With DFT-LDA, we obtain for L12 VCo₃ (+1% equibiaxial strain in (111)) an electronic density of states near the Fermi level (within about 0.2 eV) of 0.813 states/eV per atom, an average band velocity magnitude at E_F of 2.912 10⁵ m/s, an E(ε) − E(0) of 4.338 meV/atom and a half-trace of the in-plane stress tensor (compression negative) of 6.468 GPa. With HSE, we obtain for tetragonal PuNTe in P4/nmm an electronic density of states near the Fermi level (within about 0.2 eV) of 0.354 states/eV per atom, a degree of spin polarisation around E_F of 11.58 % and a maximum local spin moment of 3.619 Bohr magnetons. With TM, we obtain for monoclinic Co₃PtAl₂ in Cm an electronic density of states near the Fermi level (within about 0.2 eV) of 0.894 states/eV per atom, a degree of spin polarisation around E_F of -44.03 % and a maximum local spin moment of 1.280 Bohr magnetons. With GGA-PBEsol, we obtain for rock-salt NbC in Fm3̄m (+1.6% equibiaxial strain in (110)) an electronic density of states near the Fermi level (within about 0.2 eV) of 0.369 states/eV per atom, an average band velocity magnitude at E_F of 7.944 10⁵ m/s, an E(ε) − E(0) of 11.25 meV/atom and a half-trace of the in-plane stress tensor (compression negative) of 10.09 GPa.